## amorphous In-Ga oxide (In:Ga = 1:5), O atom (neighbours Ga at 1.87 Å (which has 5 O), Ga at 1.97 Å (4 O), In at 2.03 Å (6 O); 3.56 Å from the defect) at an O vacancy (charge 0; the missing O was bonded to 4 Ga; nearest metals Ga at 1.9 Å, Ga at 1.9 Å, Ga at 2.4 Å, Ga at 2.8 Å and Ga at 3.1 Å), 1 eV broadening, energy scale calibrated to ZnO's measured peak
r²SCAN with half a core hole results
remark: such values missed their lab check; a learned potential made the glass; includes a lasting rearrangement of the glass
oxygen K-edge photoabsorption onset (defined by σ reaching 0.25 Mb): 531.70 eV
O K-edge XAS centroid (528–548 eV): 539.14 eV
X-ray absorption peak energy E$_{p}$ (O K edge, 1st of 4 peaks): 533.5 eV
position of the 2nd of 4 oxygen K-edge absorption peaks: 535.8 eV
O K-edge absorption peak energy (3rd of 4 peaks): 541.2 eV
X-ray absorption peak energy E$_{p}$ (O K edge, 4th of 4 peaks): 545.2 eV

## a-Ga-Zn-O (cation ratio Ga:Zn = 2:1), O atom (neighbours Ga at 1.79 Å (which has 4 O), Ga at 1.83 Å (4 O), Zn at 1.96 Å (4 O)), pristine structure from quench run 4, 1 eV line broadening, absolute energy scale set by the measured peak of ZnO
r²SCAN with half a core hole results
remark: such values missed their lab check; a learned potential made the glass
oxygen K-edge photoabsorption onset (defined by σ reaching 0.25 Mb): 533.20 eV
O K-edge XAS centroid (528–548 eV): 539.45 eV
X-ray absorption peak energy E$_{p}$ (O K edge, 1st of 2 peaks): 537.3 eV
position of the 2nd of 2 oxygen K-edge absorption peaks: 542.8 eV

## amorphous InGaZnO4 (cooled at 3 K/ps), O atom (neighbours Ga at 1.85 Å (which has 5 O), Zn at 1.92 Å (4 O), In at 2.22 Å (6 O)), defect-free, quenched sample 5, 1 eV broadening, energy scale calibrated to ZnO's measured peak
LAK with a full core hole on r²SCAN geometries results
remark: such values missed their lab check; a learned potential made the glass
oxygen K-edge photoabsorption onset (defined by σ reaching 0.25 Mb): 531.96 eV
O K-edge XAS centroid (528–548 eV): 538.27 eV
X-ray absorption peak energy E$_{p}$ (O K edge, 1st of 3 peaks): 534.1 eV
position of the 2nd of 3 oxygen K-edge absorption peaks: 536.6 eV
O K-edge absorption peak energy (3rd of 3 peaks): 544.5 eV